DFT results

Q: What does RPBE//r2SCAN+rVV10 give for the etch step (*O)SiF3 + HF(g) + NH3(g) → *OH + NH3(g) + SiF4(g) (HF breaking the last Si-O back bond, with NH3 as the proton's relay; once the site has reacted with 2 HF) on amorphous SiO2 with an areal fluorine density of 4.1 atoms/nm² (initial coordination shell of the reacting Si: 3 F at 1.56, 1.57 and 1.57 Å plus 1 O at 1.60 Å, scissile bond 1.60 Å, supercell area 1.45 nm²) (remark: not checked against measurements; a proton is already shared or passed in the adsorbed state; one patch of a glass that a learned potential made; one site of one small amorphous model; the surface is metastable, as it has a lower form)?
A: The coadsorption energy E_coads of both reactant molecules (negative = bound) is -0.78 eV.